{"compound": "amorphous Ga-Zn oxide (Ga:Zn = 2:1)", "system": "O atom (bonded to 3 Ga and 1 Zn at 1.95 to 2.09 Å), defect-free, quenched sample 5", "method": "r²SCAN", "remark": "such values missed their lab check; a learned potential made the glass", "¹⁷O C_Q [MHz]": 1.92, "asymmetry parameter η of the electric field gradient tensor": 0.48}